2H-Se$_{2}$W (P6$_{3}$/mmc) | PBE+D3(BJ) | lattice parameter along the a axis: 3.281 Å | cell length c: 12.78 Å; vs measured: a = 3.29, c = 12.95 Å (hexagonal)
orthorhombic CdO$_{2}$Pd (Pmna) | MACE-MPA-0 (machine-learned potential) | heat of formation: -0.85 eV per atom
trigonal S$_{2}$Se$_{2}$SnTi (P3m1), Sb$_{\mathrm{Ti}}$, substitution level 1/4 | r²SCAN+D3(BJ) | lattice parameter along the a axis: 3.674 Å | cell length c: 12.01 Å | average nearest-neighbor distance at the 6-coordinate dopant site: 2.638 Å | lattice volume change on a per-atom basis: 3.074 %
monoclinic Al$_{3}$AsSb$_{2}$ (Cm), neutral Sb$_{\mathrm{Al}}$ (next to 1 As and 3 Sb), relative to the pure elements, supercell of 30 atoms | MACE-MPA-0 (machine-learned potential) | defect formation enthalpy ΔH$_{f}$: 1.29 eV
rhombohedral AsI$_{6}$Sb (R3), atomically thin sheet, thickness of 2 layers | PBE+D3(BJ) | conduction band minimum below the vacuum level: 3.97 eV
tetragonal HfO$_{6}$Sr$_{2}$Zr (I4/m), N$_{\mathrm{O}}$ (2-fold site), substitution level 1/18 | HSEsol | calculated largest spacing between adjacent energy levels near the Fermi level: 3.408 eV | calculated occupied-unoccupied gap: 0.000 eV | total spin magnetic moment of the cell: 1 Bohr magnetons | largest atomic spin magnetic moment: 0.715 Bohr magnetons
orthorhombic Ge$_{3}$Si$_{11}$ (Imm2) | PET-OMat-S (machine-learned potential) | heat of formation: 0.01 eV per atom
rhombohedral Pb$_{4}$Se$_{5}$Sn (010) (R$\bar{3}$m), 6.4-Å-thick slab | DFT (PBEsol) | surface energy γ: 0.55 J m⁻²
wurtzite InSb (10$\bar{1}$0), 12.0-Å-thick slab | r2SCAN meta-GGA (remark: doubtful: it includes the strain energy of another functional's geometry) | surface energy γ: 0.39 J m⁻²
tetragonal As$_{3}$RbZn$_{4}$ (P4/mmm), Sr$_{\mathrm{Rb}}$, substitution level 1/4 | r2SCAN meta-GGA (remark: doubtful: it includes the strain energy of another functional's geometry) | substitutional energy: -0.22 eV
GeSi2 (C2/c) | BLYP (remark: doubtful: it includes the strain energy of another functional's geometry) | heat of formation: 0.05 eV per atom
orthorhombic Al$_{3}$NiRu$_{2}$ (100) (Cmmm), 4.1-Å-thick slab | DFT (PBEsol) | surface energy γ: 2.52 J m⁻²
hcp Pt (P63/mmc), (10-10) surface, 12.0 Å film | DFT-LDA | E$_{vac}$ − E$_{F}$: 5.96 eV; vs measured: Pt (Fm-3m): work function = 5.64 eV (polycrystal, photoelectric effect)
InAlNSb (P3m1) | DFT (PBEsol) | bulk modulus B: 71 GPa
rhombohedral F$_{3}$In (R$\bar{3}$c), Sn$_{\mathrm{In}}$, substitution level 1/8 | r2SCAN meta-GGA | substitutional energy: 1.79 eV
rhombohedral Ga$_{2}$SSe (R3m), atomically thin sheet, thickness of 3 layers | DFT-LDA (remark: doubtful) | conduction band minimum below the vacuum level: 4.18 eV